{"formula": "carbon impurity at the CSL Σ3 (111)[1-10] symmetric tilt boundary in face-centred cubic copper", "case": "1 solute atom per 0.66 nm²", "xc": "RPBE", "remark": "the same calculation in r2SCAN missed its lab check", "E_seg,min (from a bulk Cu interstitial site, negative if bound) [eV]": -0.03}